Computed values

Within PBEsol, RbKMgSnTe₄ (I222) (remark: doubtful) is found to have a static dielectric constant of 11. Within AM05, Bᵢ (q = 0) in TaV₂Mn₃ (P4/mmm) (24-atom host supercell, chemical potentials taken from the elemental phases) (remark: doubtful: it includes the strain energy of another functional's geometry) is found to have a formation energy of 1.4 eV. Within HSE06, O_{F} (site 2 of 2) in Ag₂MnF₆ (C2/m) (with 5.56% oxygen) is found to have a computed gap between filled and empty levels of 1.511 eV, a net spin moment of the cell of 8 μB and a largest spin moment on one atom of 2.954 μB. Sn_{Bi} in Cs₄Au₂AsBi (Amm2) (1-in-4 replacement) was studied in r2SCAN, where its net spin moment of the cell equals 1 μB and its largest spin moment on one atom equals 0.193 μB.